Task: estimate the HSE06 hybrid DFT result for the O_i–Sn_Ga pair in monoclinic Ga2O3 (in its lowest form at each charge) (remark: not checked against measurements).
Answer: P_min (q = -1, E_F at VBM), lowest principal value of the elastic dipole tensor P_ij (P > 0 for expansion) 3.2 eV, median eigenvalue of P_ij for q = -1 and E_F = E_v (positive = lattice expansion) 20.1 eV and largest principal value of the elastic dipole tensor in charge state -1 with the Fermi level at the VBM (positive for lattice expansion) 23.4 eV

Task: estimate the DFT (PBEsol) result for the point defect Mg_Ta in θ-TaN (P-6m2) (remark: not checked against measurements).
Answer: lowest eigenvalue of the elastic dipole tensor (positive for lattice expansion) -5.9 eV, median of the three elastic dipole tensor eigenvalues (positive when the crystal tends to expand) 1.5 eV and P_1 (elastic dipole principal values ordered P_1 ≥ P_2 ≥ P_3, positive for dilatation of the crystal) 1.5 eV